At the GGA-PBEsol level, the band of the Si-O stretch of O bonded to B and Si (mixed with the bend of OH bonded to Si; motion of the slab's own bonds; one mode per cell) at the reacting site after the step O-H* + BCl3 → O-BCl2* + HCl on α-cristobalite SiO2(101) slab bearing 4.9 single silanols (≡Si-OH) per square nanometer of surface (1.6 nm² cell) (remark: such values missed their lab check in r2SCAN+rVV10; the product may have lower forms) shows a ν̃_harm of 879 cm^-1.